crystal, space group, case, functional, remark, surface energy per unit area [J/m²], experiment
D023 zirconium trialuminide, "I4/mmm, no. 139", "(100) surface, 6.0 Å thick film", MS2, doubtful: it includes the strain energy of another functional's geometry, 1.87, -
Au2PtIr, "P-6m2, no. 187", "(11-20) surface, 8.3 Å thick film", DFT-PBE, doubtful: it includes the strain energy of another functional's geometry, 1.21, -
alpha-iron, -, "(110) surface, 7.9 Å thick film", DFT-PBE, doubtful: it includes the strain energy of another functional's geometry, 2.53, Fe (Im-3m): mean surface energy 1.95 J/m² (in ultra high vacuum or helium)
ZnTi2Si, "Pmmm, no. 47", "(110) surface, 4.5 Å thick film", PET-MAD-S 1.6 (machine-learned potential), -, 1.78, -
rock-salt GeTe, Fm-3m, "(100) surface, 18.0 Å film", RPBE, doubtful: it includes the strain energy of another functional's geometry, 0.02, -
Cd3S2Se, "P3m1, no. 156", "(11-20) surface, 4.3 Å thick film", DFT (LDA), doubtful: it includes the strain energy of another functional's geometry, 0.40, -
NiPtRu2, "Cm, no. 8", "(010) surface, 6.6 Å thick film", DFT-PBEsol, -, 2.94, -
rock-salt lutetium mononitride, -, "(001) surface, 9.4 Å thick film", DFT-PBEsol, -, 1.32, -
In4CuAg, "I422, no. 97", "(100) surface, 6.9 Å thick film", DFT-PBE, -, 0.48, -
AuScGe, "P4/nmm, no. 129", "(100) surface, 11.9 Å thick film", PW91, doubtful: it includes the strain energy of another functional's geometry, 0.76, -
PdSe2, Pa-3, "(100) surface, 6.2 Å film", DFT (LDA), -, 0.42, -
manganese ditelluride, "Pa-3, no. 205", "(001) surface, 12.8 Å thick film", DFT-PBE, -, 0.31, -
TaTiGe2Si2, "F222, no. 22", "(110) surface, 4.2 Å thick film", SevenNet-l3i5 (machine-learned potential), -, 1.12, -
theta-aluminium oxide, -, "(001) surface, 16.5 Å thick film", DFT-PBE, -, 1.41, Al2O3 (phase not stated): mean surface energy 0.905 J/m² (polycrystal)
L11 CuNi, "R-3m, no. 166", "(10-10) surface, 4.3 Å thick film", DFT-PBEsol, -, 2.28, -
MgZn3S2Se2, P3m1, "(11-20) surface, 6.0 Å film", MACE-MPA-0 (machine-learned potential), -, 0.35, -
TaTiSi2, "Immm, no. 71", "(100) surface, 8.9 Å thick film", DFT-PBEsol, doubtful: it includes the strain energy of another functional's geometry, 2.32, -
zinc germanium nitride, "P3m1, no. 156", "(11-20) surface, 4.8 Å thick film", PET-MAD-S 1.6 (machine-learned potential), -, 1.45, -
Ga2In2PAs3, "Cm, no. 8", "(010) surface, 10.3 Å thick film", PET-MAD-S 1.6 (machine-learned potential), -, 0.57, -
AlNi2As, "Pmc21, no. 26", "(010) surface, 11.1 Å thick film", DFT-PBE, doubtful: it includes the strain energy of another functional's geometry, 1.04, -
WC-type vanadium mononitride, -, "(11-20) surface, 5.5 Å thick film", PET-OMAD-S (machine-learned potential), -, 3.37, -
γ-CuTi, -, "(001) surface, 5.8 Å thick film", PET-OMAD-S (machine-learned potential), -, 2.60, -
rock-salt HfN, Fm-3m, "(001) surface, 4.5 Å film", PW91, doubtful: it includes the strain energy of another functional's geometry, 1.49, -
Al8TiTa, "P2/m, no. 10", "(110) surface, 10.2 Å thick film", DFT-PBE, -, 1.31, -
InBP2, "R3m, no. 160", "(11-20) surface, 5.4 Å thick film", DFT-PBEsol, -, 0.22, -
costibite cobalt antimony sulfide, -, "(100) surface, 8.9 Å thick film", DFT-PBEsol, -, 1.28, -
Ga3NPAs, Cm, "(010) surface, 3.7 Å film", r2SCAN+D3(BJ), doubtful: it includes the strain energy of another functional's geometry, 0.72, -
Ga2CO, "R3m, no. 160", "(11-20) surface, 6.6 Å thick film", WC, doubtful: it includes the strain energy of another functional's geometry, 1.37, -
Pd2GeSi, "Pmn21, no. 31", "(100) surface, 3.5 Å thick film", DFT-r2SCAN, doubtful: it includes the strain energy of another functional's geometry, 1.12, -
TaTiSi4, "C2/m, no. 12", "(110) surface, 6.9 Å thick film", PET-OMAD-S (machine-learned potential), -, 2.03, -
LuInO3, R-3, "(10-11) surface, 9.2 Å film", r2SCAN+D3(BJ), doubtful: it includes the strain energy of another functional's geometry, 2.13, -
fluorite-type cobalt disilicide, -, "(111) surface, 12.3 Å thick film", DFT-PBEsol, -, 1.72, -